Formula	Functional	Remark	ΔH‡(298 K) relative to separated reactants on the singlet surface [kJ/mol]
gas-phase protolysis MoHCp(CO)3 + N2H4 → MoH(NH2NH)(CO)3 + CpH	PW6B95-D3(BJ)//ωB97X-D3(BJ)	the same calculation in ωB97M-V missed its lab check on activation energies; the saddle lies below the separated products	134.8